Mn5 cluster on Ru(0001), most stable cluster geometry obtained, surface reaction not included
functional: PBEsol
remark: the same calculation in r2SCAN+rVV10 missed its lab check
binding energy per atom against isolated adatoms (positive if bound): 0.21 eV
energy to detach one atom as an isolated adatom: 0.38 eV
binding energy per atom against free atoms (positive if bound): 4.20 eV
energy to split into adsorbed clusters of 3 and 2 atoms: 0.52 eV

β-Si3N4(0001) with 6.0 NH2 and 6.0 NH per nm², Si atom (in Cl2HSi; bonded to H and 2 Cl, and to N of the surface) of the adsorbed product of the step N-H* + SiHCl3 → N-SiHCl2* + HCl, coverage 0.67 per nm²
functional: HSE06 ΔSCF on r2SCAN+rVV10 geometries
remark: its lab check passed, but had no case like this; the product may have lower forms
core-level Si 2p3/2 binding energy (from the vacuum level of the adsorbate-free surface, calibrated to one measured line): 106.72 eV
core-level Si 2p3/2 binding-energy shift (relative to the substrate's own line): 2.04 eV

3C-silicon carbide, P replacing Si (P_{Si}), 3C polytype, charge +1, Td symmetry, atom: the defect's P, with 4 C as neighbours
functional: PBEsol at r2SCAN's lattice
single-atom (Einstein) wavenumber (stiffest axis, with all other atoms held): 510 cm-1

uncovered (110) face of tungsten, C atom (in C10H9ClHf; bonded to H, 2 C and Hf, and to W of the surface; one of 2 alike) of reacted HfCp2Cl2 (split into C10H9ClHf (on W), H (on W) and Cl (on W)), at a coverage of 0.88/nm²
functional: r2SCAN on r2SCAN+rVV10 geometries
remark: other products may be lower
Bader charge of C (ground state): -0.32 e
Bader charge of C (with the core hole, counting its charge): -1.30 e
adsorbate's gain of Bader electrons with the core hole (which overstates the charge transfer): 0.76
range of the initial-state C 1s shifts over the like atoms (highest less lowest): 0.15 eV